Formula, Functional, Remark, Mo-C distance in the transition state (breaking bond) [Å], Net Bader charge on the adsorbate in the transition state [e], Zero-point correction to the forward barrier [eV]
Mo(c-CCHCHCHCH)(CH2CHCH2)(CO)2* → Mo(CH2CHCH2)(CO)2* + c-CCHCHCHCH* on Mo(321), rev-vdW-DF2, the saddle has no imaginary mode on a rigid slab, 2.43, -2.67, 0.13